DFT results

1. Ca2TeCl2 in P-3m1: HSEsol calculated E_g^dir 3.929 eV
2. trigonal ordered HgSe0.5Te0.5 in P3m1, on the lattice of Cd2SeTe: HISS+SOC (remark: doubtful: the k-points may have missed a band edge, or a crossing of bands) calculated E_g^dir 0.341 eV
3. cubic Cs3SO4Br in P-43m: DD-RSH-CAM calculated E_g^dir 8.042 eV
4. CaMgPCl in R-3m: HSE06+D3 calculated E_g^dir 3.535 eV
5. CsK2Br3 in Immm, at 4 GPa: r²SCAN calculated E_g^dir 5.319 eV
6. Ga2Al2P3Sb in R3m, +6.75% shear strain between [0001] and [1-100]: HLE17 calculated E_g^dir 0.384 eV
7. rhombohedral TlAsF6 in R-3, +3% biaxial strain in the (11-20) plane: GGA-PBEsol (remark: doubtful: two programs disagree under PBEsol) calculated E_g^dir 4.990 eV
8. rhombohedral Ba2NF in R-3m: DD-r²SCANH calculated E_g^dir 2.349 eV
9. rhombohedral ordered Ga0.2Al0.8P0.2Sb0.8 in R3m: r²SCAN+SOC calculated E_g^dir 0.329 eV
10. rhombohedral ordered Sc0.4Ga0.2Al0.4N in R-3m, on the lattice of Sc2InAl2N5: r²SCAN calculated E_g^dir 1.968 eV
11. monoclinic PbCdBr2I2 in C2/m, +1.12% shear strain between [010] and [001]: GW (G0W0@HSE06) calculated E_g^dir 4.278 eV
12. tetragonal B5N4P in I-4, +1.6% uniaxial strain along [001]: TASK calculated E_g^dir 4.263 eV